one Ga atom on free-standing monolayer 1T-TiS2 with two S vacancies, one in each face and as close as they can be by RPBE on r²SCAN+rVV10 geometries (remark: the same calculation in r2SCAN+rVV10 missed its lab check; the empty opening is metastable) -> binding energy at the most stable site, relative to the free atom (positive = bound) 2.25 eV, penetration transition-state energy vs. free atom -0.52 eV, energy of the most strongly bound site measured from the adatom state on the pristine sheet 0.22 eV, energy of the penetration transition state referenced to the adatom on the pristine sheet 1.95 eV
Cu (Fm-3m), Mo_Cu–F_Cu defect pair, 108-atom host supercell by RPBE on rescaled r²SCAN geometries (remark: the same calculation in r2SCAN missed its lab check on indium's pairs in Cu and Ag) -> maximum binding energy among the configurations examined (attraction positive) 0.197 eV
one manganese atom on free-standing graphene with a six-atom hole (one ring) whose 6 rim atoms are replaced by oxygen by RPBE on r²SCAN+rVV10 geometries (remark: the same calculation in r2SCAN+rVV10 missed its lab check) -> binding energy at the most stable site, relative to the free atom (positive = bound) 0.46 eV, penetration transition-state energy vs. free atom 0.60 eV, energy of the most strongly bound site measured from the adatom state on the pristine sheet -0.69 eV, energy of the penetration transition state referenced to the adatom on the pristine sheet 0.36 eV
one Cs atom on free-standing pristine monolayer 1T-HfS2 by r²SCAN+rVV10 (remark: this method missed its lab check) -> binding energy at the most stable site, relative to the free atom (positive = bound) 3.00 eV, ΔE at the most stable site vs. bulk Cs -2.22 eV
one Zr atom on defect-free freestanding single-layer GaS by r²SCAN+rVV10 (remark: this method missed its lab check; the atom pulls one of the sheet's from its place; a lower state that displaces an atom of the sheet isn't counted) -> binding energy at the most stable site, relative to the free atom (positive = bound) 3.01 eV, ΔE at the most stable site vs. bulk Zr 2.95 eV
one Cu atom adsorbed on 4% biaxially tensile-strained free-standing pristine monolayer 1H-WSe2 by HSE06+rVV10 on r²SCAN+rVV10 geometries (remark: the same calculation in r2SCAN+rVV10 missed its lab check) -> binding energy at the most stable site, relative to the free atom (positive = bound) 1.30 eV, penetration transition-state energy vs. free atom -0.11 eV
single Sr atom on freestanding graphene with a four-atom vacancy (one C atom and its three neighbours missing) by rev-vdW-DF2 on r²SCAN+rVV10 geometries (remark: the same calculation in r2SCAN+rVV10 missed its lab check) -> binding energy at the most stable site, relative to the free atom (positive = bound) 3.69 eV, penetration transition-state energy vs. free atom -1.57 eV, energy of the most strongly bound site measured from the adatom state on the pristine sheet -2.76 eV, energy of the penetration transition state referenced to the adatom on the pristine sheet -0.64 eV
one Ta atom on free-standing pristine monolayer 1T-HfS2 by HSE06+rVV10 on r²SCAN+rVV10 geometries (remark: the same calculation in r2SCAN+rVV10 missed its lab check; may not be converged) -> binding energy at the most stable site, relative to the free atom (positive = bound) 5.09 eV, penetration transition-state energy vs. free atom -2.24 eV